Calculated properties

| crystal | symmetry | case | experiment | theory | remark | result |
|---|---|---|---|---|---|---|
| NbSSe | P3m1 | on the lattice of MoSSe | - | DFT (r2SCAN) | doubtful | density of states within about 0.4 eV of the Fermi level 0.704 states/eV per atom |
| Ti2TaNbRu4 | Pmmm | - | - | DFT (r2SCAN) | - | formation energy -0.58 eV/atom |
| rhombohedral KNbO3 | R3m | - | KNbO3 (Amm2): electronic permittivity 4.5 (single crystal, at 1060 nm, square of refractive index at 1.06 um); KNbO3 (amorphous): refractive index 2.119 (barrier layer amorphised by He ion implantation, waveguide mode profiling); KNbO3 (orthorhombic, Amm2): size of the birefringence 0.1789 (single crystal, at 532 nm) | DFT (r2SCAN) | - | lowest optical phonon at the zone centre (negative if imaginary) 185.5 cm⁻¹; mean electronic relative permittivity 4.873; long-wavelength refractive index (mean over directions) 2.208; birefringence (extraordinary less ordinary index) -0.098 |
| In3Na5O4 | Pmm2 | -1% uniaxial strain parallel to [010] | - | DFT (r2SCAN) | - | lattice constant a 3.515 Å; lattice constant b 7.530 Å; lattice constant c 8.044 Å; density 4.082 g/cm³; mean distance to the nearest neighbour 2.241 Å; shortest distance from In to its first shell of neighbours 2.138 Å |
| Ga3P2As | P3m1 | - | - | HSEsol | - | theoretical smallest direct gap 2.087 eV |
| In4PO4I | C2/m | +1% uniaxial strain parallel to [100] | - | DFT (r2SCAN) | doubtful: the average over energy may be far from the value at the Fermi level itself, and can even change the other way | density of states within about 0.2 eV of the Fermi level 0.273 states/eV per atom |
| In3Ga3PAs5 | Pmm2 | +1.5% uniaxial strain parallel to [001] | - | PET-OMat-S (machine-learned potential) | - | volume 26.3 Å³/atom |
| Pt2GeSi | Pmc21 | -0.8% uniaxial strain along [100] | - | PET-MAD-S 1.6 (machine-learned potential) | - | volume 15.8 Å³/atom |
| Cu2CrSnS4 | I-42m | - | - | DFT (r2SCAN) | - | density of states within about 0.2 eV of the Fermi level 0.313 states/eV per atom; spin polarisation near the Fermi level 99.83 %; largest spin moment on one atom 3.405 μB |
| Hf4S7Se | P3m1 | - | - | MACE-MPA-0+D3(BJ) (machine-learned potential) | - | elastic constant C44 8.87 GPa; Poisson's ratio (Hill average) 0.251 |
| PtPdAu2 | P2/m | +1.5% uniaxial strain parallel to [100] | - | DFT (PBEsol) | - | lattice constant a 4.950 Å; lattice constant b 2.802 Å; lattice constant c 13.74 Å; density 18.19 g/cm³; mean distance to the nearest neighbour 2.802 Å; shortest distance from Pd to its first shell of neighbours 2.802 Å |
| Sn3GeSe4 | - | atomically thin sheet | - | DFT (PBE) | doubtful | ionization potential 4.45 eV |